First-principles data

single iridium adatom on copper (111) subjected to 1.5% in-plane biaxial compression by transition-state theory on PBEsol with r2SCAN+rVV10's prefactor (remark: not checked against measurements; only a scale, as the barrier is under 3 kT) -> single-path hopping rate in the most favorable direction at 250 °C 2.3e+11 s⁻¹, single-path hopping rate in the most favorable direction at 400 °C 3.7e+11 s⁻¹